DD-PBE0 on HSE06 geometries predicts that a defect pair of F at an interstitial site and In substituting for Ga in wurtzite GaN (charge 0, spin 1/2, about C1 symmetry, nucleus: Ga with 4 N at 1.93 to 1.99 Å and 1 F at 2.01 Å, 1.99 Å from the atom with the most spin) (remark: this charge is never the stable one; the isotropic part lacks core polarization) has a ⁶⁹Ga isotropic hyperfine coupling of -54.9 MHz and an axial hyperfine coupling constant b of ⁶⁹Ga (with A∥ = a + 2b) of -1.25 MHz.
DD-PBE0 on HSE06 geometries predicts that Cl on O's site next to Li on Ga's site in β-Ga2O3 (space group C2/m) (charge 0, spin 1/2, on the Ga site with 4 O at a mean 1.84 Å and the O site with 3 Ga at a mean 1.91 Å, about C1 symmetry, nucleus: Ga with 4 O at 1.83 to 1.86 Å, 3.22 Å from the atom with the most spin) (remark: the isotropic part lacks core polarization) has a ⁶⁹Ga isotropic hyperfine coupling of -18.0 MHz and an axial hyperfine coupling constant b of ⁶⁹Ga (with A∥ = a + 2b) of 0.57 MHz.